{"formula": "Hf1 P4 Y1 Zr2", "sg": "P2/m, monoclinic", "xc": "DFT (r2SCAN)", "plasma frequency [eV]": 5.01, "rms Fermi velocity [×10⁵ m/s]": 6.82, "resistivity times mean free path [×10⁻¹⁶ Ω m²]": 14.2, "lowest plasma frequency [eV]": 4.85, "highest plasma frequency [eV]": 5.12, "resistivity times mean free path along best axis [×10⁻¹⁶ Ω m²]": 13.7}
{"formula": "Bi4 Pd2 Rh1", "sg": "C2/m, monoclinic", "xc": "DFT (r2SCAN)", "plasma frequency [eV]": 4.84, "rms Fermi velocity [×10⁵ m/s]": 6.92, "resistivity times mean free path [×10⁻¹⁶ Ω m²]": 15.6, "lowest plasma frequency [eV]": 3.98, "highest plasma frequency [eV]": 5.90, "resistivity times mean free path along best axis [×10⁻¹⁶ Ω m²]": 11.3}
{"formula": "Cr5 Mn1 V6", "sg": "Immm, orthorhombic", "xc": "DFT (r2SCAN)", "plasma frequency [eV]": 5.61, "rms Fermi velocity [×10⁵ m/s]": 4.29, "resistivity times mean free path [×10⁻¹⁶ Ω m²]": 7.39, "lowest plasma frequency [eV]": 5.36, "highest plasma frequency [eV]": 5.96, "resistivity times mean free path along best axis [×10⁻¹⁶ Ω m²]": 6.50}
{"formula": "Ta3AlB4", "sg": "Pmmm", "xc": "DFT (r2SCAN)", "plasma frequency [eV]": 4.57, "rms Fermi velocity [×10⁵ m/s]": 4.46, "resistivity times mean free path [×10⁻¹⁶ Ω m²]": 12.3, "lowest plasma frequency [eV]": 3.44, "highest plasma frequency [eV]": 5.27, "resistivity times mean free path along best axis [×10⁻¹⁶ Ω m²]": 9.52}